cubic aluminium in Fm-3m, (111) cleavage through a layer of substitutional Mn on Al sites, Mn areal density 3.63 nm⁻², i.e. 1 per 4 in-plane primitive cells, uncharged cell, interlayer spacing 2.30 Å at the cut | r²SCAN (remark: not checked against measurements) | change in unrelaxed cleavage energy per Mn atom with respect to the pristine crystal: 0.18 eV | maximum traction under rigid separation: 14.5 GPa | peak traction change Δσ_max/σ_max,0 relative to the pure crystal: 6.5 %